Calculated properties

[r²SCAN+rVV10 with HSE06 band edges] orthorhombic Cd4Te3Se (Pmm2), Te antisite on the Cd site, on the 1a site, fractional coordinates 0, 0, 0 (remark: further charges may be stable): transition level above valence band (+2/+1) = 0.13 eV, transition level below conduction band (+2/+1) = 1.26 eV, transition level above valence band (+1/0) = 0.52 eV, transition level below conduction band (+1/0) = 0.88 eV, transition level above valence band (0/-2) = 1.31 eV, transition level below conduction band (0/-2) = 0.08 eV
[r²SCAN with HSE06 band edges] monoclinic Rb2Na3ReO6 (C2/m), Na antisite on the Rb site: transition level above valence band (+1/0) = 1.23 eV, transition level below conduction band (+1/0) = 2.31 eV
[DFT-HSE06] rutile TiO2 (P4_2/mnm), Ti-site vanadium: transition level above valence band (+1/0) = 1.53 eV, transition level below conduction band (+1/0) = 1.88 eV, transition level above valence band (0/-1) = 2.14 eV, transition level below conduction band (0/-1) = 1.27 eV, transition level above valence band (-1/-2) = 3.27 eV, transition level below conduction band (-1/-2) = 0.14 eV
[r²SCAN with HSE06 band edges] tetragonal AgZn2InS4 (I-42m), missing In atom (remark: further charges may be stable): transition level above valence band (+2/+1) = 0.42 eV, transition level below conduction band (+2/+1) = 1.76 eV, transition level above valence band (+1/0) = 0.84 eV, transition level below conduction band (+1/0) = 1.33 eV, transition level above valence band (0/-1) = 1.00 eV, transition level below conduction band (0/-1) = 1.18 eV
[DFT-HSE06] ilmenite-type ZnTiO3, Ti-site Nb: transition level above valence band (+1/0) = 4.05 eV, transition level below conduction band (+1/0) = 0.83 eV, transition level above valence band (0/-1) = 4.36 eV, transition level below conduction band (0/-1) = 0.52 eV
[PBE0] α-Al2O3, complex of O-site Cl and Al-site Zr (remark: Cl_O–Zr_Al(-1) has rearranged away from the named sites; the host may rearrange around Cl_O–Zr_Al(-1); Cl_O–Zr_Al(-2) has rearranged away from the named sites; the host may rearrange around Cl_O–Zr_Al(-2)): transition level above valence band (-1/-2) = 8.39 eV
[r²SCAN with HSE06 band edges] cubic perovskite SrSiO3, O interstitial: transition level above valence band (0/-2) = 4.42 eV, transition level below conduction band (0/-2) = 0.29 eV
[r²SCAN with HSE06 band edges] Mg2Al4Si5O18 (Cccm), O vacancy, site 16m at 0.08 0.06 0.15: transition level above valence band (+2/0) = 3.00 eV, transition level below conduction band (+2/0) = 3.73 eV